Computed values

Task: estimate the r2SCAN+rVV10 result for a top Zr atom (originally bonded to 6 F; already out on the surface, 6.4 Å from its lattice site) carrying 1 PMe3 on fluorinated monoclinic ZrO2(-111) surface at a F coverage of 18.0 nm⁻² (on a reconstructed surface, cell area 1.33 nm²) (remark: a state may be metastable; the surface has many rebuilt forms, and lower ones may exist; the surface is metastable, as it has a lower form).
Answer: Zr Bader charge 2.74 e, sum of the Bader charges of the ligands 0.26 e, outward shift of the Zr atom -0.15 Å, minimum Zr-surface bond length 2.08 Å and remaining surface coordination of the Zr atom, ligands excluded 3